DFT results

* Tl₃BS₃ in P2₁/m, No. 11, substitutional Br impurity at the S site (Br(S)) (site 2 of 2), sublattice concentration 1/12: vdW-DF-cx theoretical largest eigenvalue gap in the neighborhood of the Fermi level 0.990 eV, theoretical HOMO-LUMO gap 0.000 eV
* CaMgAl in P-62m, No. 189: MACE-MPA-0 (machine-learned potential) (remark: doubtful: it relaxed to a cell whose proportions differ from the given one's by over 8%) formation energy -0.2 eV atom⁻¹
* TaVPt2 in C2/m: r²SCAN formation energy -0.6 eV atom⁻¹
* FeCl4 in Cmmm, neutral Cl vacancy (2-fold site), 40-atom cell, Fe-rich: r2SCAN+rVV10 (remark: doubtful: it includes the strain energy of another functional's geometry) formation energy E_f -0.8 eV
* B2 RhGa in Pm-3m, (110) surface, 6.4 Å film: GAM workfunction 4.5 eV
* full-Heusler MnCo₂Ge, substitutional Ir impurity at the Mn site (Ir(Mn)), 12.5% Ir-doped: r²SCAN mean density of states in a window of roughly ±0.4 eV centred on EF 0.351 states/eV per atom, spin polarization near the Fermi level 37.33 %, net spin magnetisation per cell 41.91 Bohr magnetons, maximum local spin moment 3.377 Bohr magnetons
* Mg₂Rh in P-62m, No. 189, substitutional In impurity at the Mg site (In(Mg)) (12-fold site), sublattice concentration 1/18: PBEsol mean density of states in a window of roughly ±0.4 eV centred on EF 0.362 states/eV per atom
* AlGeP in P3m1, No. 156, (11-20) slab, film thickness 3.9 Å: HSEsol theoretical energy gap 1.6 eV
* AgCu in P4/nmm, (100) surface, 4.3 Å film: HSE06 workfunction 4.1 eV
* Hf₂TiNi₂ in Immm, No. 71: PET-OMat-S (machine-learned potential) arithmetic mean of the Voigt and Reuss shear moduli 31.36 GPa, E_VRH 87.28 GPa, Poisson's ratio νH in the Hill approximation 0.392, vL (polycrystal) 4.105 km/s, S-wave velocity of the polycrystalline material 1.732 km/s, elastic Debye temperature θD 228.6 K
* CsLaTe₂ in R3m, No. 160, (11-20) slab, film thickness 11.7 Å: r²SCAN electron affinity 2.4 eV
* Mg₄Pd₂Ag₃ in P-3m1, No. 164: MACE-MPA-0 (machine-learned potential) formation energy -0.4 eV atom⁻¹